DFT results

Task: estimate the DFT-PBEsol result for MoPd<sub>4</sub> (R-3m) (-1.5% biaxial strain in the (0001) plane) (remark: without LO-TO splitting).
Answer: highest zone-center phonon 245 cm-1

Q: What does DFT-PBEsol give for SrSnTeO<sub>6</sub> (P312) (remark: without LO-TO splitting)?
A: The highest zone-center phonon is 660 cm-1.

Task: estimate the DFT-r2SCAN result for LuYTa<sub>2</sub>O<sub>8</sub> (P2) (remark: without LO-TO splitting).
Answer: highest zone-center phonon 818 cm-1

Task: estimate the DFT-HSE06 result for LaRhPoO6 (P312) (remark: without LO-TO splitting).
Answer: highest zone-center phonon 662 cm-1

Task: estimate the HSEsol result for Al<sub>4</sub>NAs<sub>3</sub> (Amm2) (+3% biaxial strain in the (010) plane) (remark: without LO-TO splitting).
Answer: highest zone-center phonon 570 cm-1

Q: What does DFT-r2SCAN give for Na2Cd2F4BrCl (I4mm) (remark: without LO-TO splitting)?
A: The highest zone-center phonon is 461 cm-1.

Q: What does DFT (LDA) give for Al<sub>4</sub>AsSb<sub>3</sub> (P3m1) (remark: without LO-TO splitting)?
A: The highest zone-center phonon is 360 cm-1.

Task: estimate the DFT-r2SCAN result for LaSc<sub>2</sub>Ga<sub>3</sub> (P4/mmm) (+1.6% biaxial strain in the (001) plane) (remark: without LO-TO splitting).
Answer: highest zone-center phonon 228 cm-1

Task: estimate the PET-MAD-S 1.6 (machine-learned potential) result for IrRhIn<sub>2</sub> (Pmmm) (remark: doubtful: it relaxed to a cell whose proportions differ from the given one's by over 8%; without LO-TO splitting).
Answer: highest zone-center phonon 194 cm-1

Task: estimate the DFT-PBEsol result for BeCdSn2SbAs3 (Cm) (-1.2% biaxial strain in the (001) plane) (remark: without LO-TO splitting).
Answer: highest zone-center phonon 499 cm-1

Q: What does r²SCAN+D3(BJ) give for Rb<sub>2</sub>PdS<sub>2</sub> (Immm) (remark: without LO-TO splitting)?
A: The highest zone-center phonon is 322 cm-1.

Q: What does r²SCAN+rVV10 give for Hf<sub>2</sub>ZrSe<sub>4</sub>Te<sub>2</sub> (P3m1) (remark: without LO-TO splitting)?
A: The highest zone-center phonon is 251 cm-1.